Simulation summary

crystal  system  theory  remark  lowest unoccupied energy level of the slab relative to vacuum after the reaction step and removal of any gaseous product [eV]
β-Si3N4(0001) with 6.0 OH and 6.0 NH per nm²  etch step (*N)Si(OH)3 + H2O(g) → *NH + Si(OH)4(g) (H2O breaking the last Si-N back bond; once the site has reacted with 2 H2O), 1.50 nm² cell  r²SCAN+rVV10  one edge is a state of the slab's back; the reference surface relaxed to a lower form; the surface is metastable, as it has a lower form  -1.79